Computed values

According to r2SCAN, coulsellite (Na3CaMg3AlF14) has a compression modulus of 78 GPa.

At the HSE06 level, OsO4 (space group #121) shows a calculated minimum direct band gap of 4.77 eV, a calculated band gap with SOC of 4.50 eV and a calculated min. direct gap (incl. SOC) of 4.69 eV.

At the r2SCAN level, Y4Ir2Ag (space group R-3m) shows an avg. Bader charge (Y) of 1.58 e, an avg. Bader charge (Ir) of -2.63 e and an avg. Bader charge (Ag) of -1.05 e.

According to HSE06, LiCaIrH6 (space group #216) has a calculated energy band gap of 4.77 eV.

At the r2SCAN level, Zn5Al2S8 (space group #119) shows a heat of formation of -1.06 eV/atom.

According to r2SCAN, MnS2 (space group Pnnm) has a density of electronic states at εF of 0.24 per eV per atom.

At the r2SCAN level, Ca2Sb2O5 (space group #62) shows a shortest Sb–O distance of 1.94 Å and a shortest Ca–O distance of 2.36 Å.

According to r2SCAN + spin-orbit coupling, Cs3NaPt2(CN)8·3H2O (space group #15) has a SOC-induced valence-band spin splitting of 0.00 meV, a valence-band linear Rashba/Dresselhaus spin-splitting coefficient of 0.00 eV Å, a SOC-induced conduction-band spin splitting of 0.00 meV and a spin-splitting coefficient α for conduction electrons of 0.00 eV Å.

According to r2SCAN+rVV10, C20H36NiS8 (space group P-1) has a stiffness matrix element C45 of 1.7 GPa, a stiffness matrix element C46 of 0.0 GPa and a stiffness matrix element C56 of 1.7 GPa.

According to r2SCAN, BaGe(IO3)6 (space group #146) has a heat of formation of -0.72 eV/atom.

According to r2SCAN, Ca3GeO4Cl2 (space group #62) has an absolute value of the nuclear quadrupole coupling constant of chlorine of 7.50 MHz and a highest NQR transition frequency for Cl of 3.82 MHz.

According to r2SCAN+rVV10, C16H14CdO7 (space group #2) has a volume of 8.9 Å³/atom.